Simulation summary

Li3SbNi2O6 in C2/m, 56% unlike-species pairs, C2/m ordering; SCAN (remark: doubtful: it includes the strain energy of another functional's geometry); E_rel (reference: C2/m ordering, 67% unlike pairs): 45.35 meV atom⁻¹
Zr2TiSnS8 in C2/m, 33% unlike-species pairs, C2/m ordering; HSE (remark: doubtful: it includes the strain energy of another functional's geometry); E_rel (reference: C2/m ordering, 67% unlike pairs): -21.02 meV atom⁻¹